Computed values

amorphous SiO2 with a methylated surface, used as a model of SiOCH, having 2.8 Si-CH3 and 1.4 OH per square nanometer, reaction O-H* + Ru(tmm)(CO)3 → O-Ru(CO)3(tmm·H)* (Ru(tmm)(CO)3 = tricarbonyl(trimethylenemethane)ruthenium) at a full inhibitor layer of HCOOH (bound by HCOOH + OH* → CHO2* + H2O; 1.4 per nm²), less one molecule per cell,, A = 1.45 nm², P = 10 Pa by transition-state theory on rev-vdW-DF2//r2SCAN+rVV10 (remark: not checked against measurements; one patch of a glass that a learned potential made; the slab may have a lower form; with estimated vibrations) => log10 of the rate constant of the reaction from the adsorbed state in s⁻¹ (250 °C) -11.1